We ran TPSS on the neutral Ge vacancy (next to 3 C) in trigonal Ge₃C (P3m1) (36-atom simulation cell, Ge-rich chemical potentials) (remark: doubtful: it includes the strain energy of another functional's geometry) and found that its formation energy E_f is 1.00 eV.

When the neutral O vacancy (6-fold site) in tetragonal ordered Ba₀.₅Sr₀.₅TiO₃ (I4mm) (supercell size: 40 atoms, reference: pure elements) is calculated with SevenNet-0 (machine-learned potential), the formation energy E_f is 4.77 eV.

We ran GGA-PBEsol on a neutral O vacancy (site 2 of 2) in BaO2 (Pnma) (24-atom cell, O-rich) (remark: doubtful: it includes the strain energy of another functional's geometry) and found that its formation energy E_f is 0.65 eV.

We ran GGA-PBEsol on the neutral W vacancy in tetragonal WGeSi (I4mm) (supercell size: 27 atoms, reference: pure elements) and found that its formation energy E_f is 2.40 eV.

We ran rev-vdW-DF2 on a neutral Mo-on-Ta antisite in MoTaTe4 (P-6m2) (24-atom cell, from the pure elements) (remark: doubtful: the cells may differ in a second way, such as a distortion that only some of them made, so their differences needn't come from the stated change) and found that its formation energy E_f is 0.07 eV.

When the neutral Li vacancy (next to 4 Au and 4 Li) in cubic intermetallic Li₃Au (Fm-3m) (32-atom simulation cell, Au-rich chemical potentials) is calculated with DFT-LDA (remark: doubtful: it includes the strain energy of another functional's geometry), the formation energy E_f is 0.28 eV.

When a neutral As-on-Ga antisite (site 5 of 5) in Ga5AlPAs5 (Pm) (24-atom cell, from the pure elements) is calculated with PBE+D3(BJ) (remark: doubtful: it includes the strain energy of another functional's geometry), the formation energy E_f is 1.92 eV.

We ran PBE+D3(BJ) on a neutral Mo vacancy in WMoS4 (P-6m2) (under +2% of biaxial strain in the (0001) plane, 24-atom cell, from the pure elements) and found that its formation energy E_f is 6.88 eV.

When neutral H at an interstitial site in β-Li₃N (24-atom simulation cell, Li-rich chemical potentials) is calculated with GGA-PBEsol, the formation energy E_f is 1.19 eV.

We ran PET-OMat-S (machine-learned potential) on the neutral Cu self-interstitial in tetragonal potassium copper oxide (KCuO) (I4/mmm) (supercell size: 36 atoms, reference: pure elements) and found that its formation energy E_f is 2.02 eV.

When neutral H at an interstitial site in gallium phosphide (GaP) (32-atom simulation cell, Ga-rich chemical potentials) is calculated with AM05 (remark: doubtful: it includes the strain energy of another functional's geometry), the formation energy E_f is 2.04 eV.

When a neutral Au vacancy in L12 PdAu3 (Pm-3m) (32-atom cell, Au-rich) is calculated with GGA-PBE (remark: doubtful: it includes the strain energy of another functional's geometry), the formation energy E_f is 0.58 eV.